crystal & space group & functional & result \\
\hline
Cs$_3$TaSeTe$_3$ & R3m & r²SCAN & direction-averaged hole mass m$_h$ (harmonic mean) 1.199 m_0 \\
Au$_2$Al$_2$S$_2$TeSe & P1 & vdW-DF-cx & direction-averaged hole mass m$_h$ (harmonic mean) 0.495 m_0 \\
SrPbSeO$_6$ & P312 & PBEsol & direction-averaged hole mass m$_h$ (harmonic mean) 4.423 m_0; isotropic shear modulus μ (Hill approximation) 39.76 GPa; VRH Young's modulus 104.1 GPa; single-crystal elastic constant C11 195.1 GPa; single-crystal elastic constant C12 107.0 GPa \\
TaGaSeCl$_4$ & C2 & rVV10 & direction-averaged hole mass m$_h$ (harmonic mean) 0.564 m_0; isotropic shear modulus μ (Hill approximation) 7.83 GPa; VRH Young's modulus 20.60 GPa; ν$_{VRH}$ 0.315 \\
Na$_2$TlBiI$_6$ & R3 & r²SCAN & direction-averaged hole mass m$_h$ (harmonic mean) 0.638 m_0 \\
CaN6 & P21/m & vdW-DF & direction-averaged hole mass m$_h$ (harmonic mean) 3.342 m_0 \\
YBiO$_2$S & P3m1 & r²SCAN & direction-averaged hole mass m$_h$ (harmonic mean) 0.661 m_0 \\
MgGeS$_2$ & R$\bar{3}$m & AM05 & direction-averaged hole mass m$_h$ (harmonic mean) 0.633 m_0 \\
CsKRb2Mg4Bi4 & I4mm & AM05 & direction-averaged hole mass m$_h$ (harmonic mean) 0.406 m_0 \\
GaAlS$_2$ & P$\bar{6}$m2 & LDA & direction-averaged hole mass m$_h$ (harmonic mean) 0.462 m_0; isotropic shear modulus μ (Hill approximation) 21.98 GPa; VRH Young's modulus 54.53 GPa; single-crystal elastic constant C11 119.5 GPa; single-crystal elastic constant C12 32.87 GPa \\
BeZnSnSiP4 & I-4 & PBEsol & direction-averaged hole mass m$_h$ (harmonic mean) 0.237 m_0; isotropic shear modulus μ (Hill approximation) 51.16 GPa; VRH Young's modulus 127.6 GPa; single-crystal elastic constant C11 131.4 GPa; single-crystal elastic constant C12 59.21 GPa \\
Al$_4$N$_3$P & Pm & r²SCAN & direction-averaged hole mass m$_h$ (harmonic mean) 0.394 m_0 \\
AlSn$_3$C$_3$N & Pm & r²SCAN & direction-averaged hole mass m$_h$ (harmonic mean) 0.334 m_0 \\
Mg$_2$Cd$_3$HgTe$_6$ & P3m1 & AM05 & direction-averaged hole mass m$_h$ (harmonic mean) 0.164 m_0 \\
Rb2Li4PSb & Pmm2 & WC & direction-averaged hole mass m$_h$ (harmonic mean) 0.351 m_0 \\
W$_2$Mo$_2$Te$_5$Se$_3$ & Pm & r²SCAN+rVV10 & direction-averaged hole mass m$_h$ (harmonic mean) 1.328 m_0; Γ-point frequency of the computational cell's topmost phonon branch 322.2 cm⁻¹; formation energy referenced to the P$\bar{6}$m2 phases of WMoSe$_4$ and WMoTe$_4$ 20.48 meV/atom \\